reaction Ir(CH2CHCHCH2)(Cp)* → Ir(cyclo[CCHCHCHCH])(CH2CHCHCH2)* + H* on Ir(211) precovered with 5.5 H per nm², cell cross-section 1.82 nm^2 by harmonic transition-state theory on rev-vdW-DF2 (remark: this method missed its lab check on clean surfaces' barriers; may be too fast, as any rise to the separated fragments isn't counted) => log10 kf(200 °C) in s⁻¹ 7.0, log10 kf(300 °C) in s⁻¹ 7.8, log10 kf(400 °C) in s⁻¹ 8.4, log10 of the reactive sticking probability at 300 °C, assuming no blocking by the layer 0.0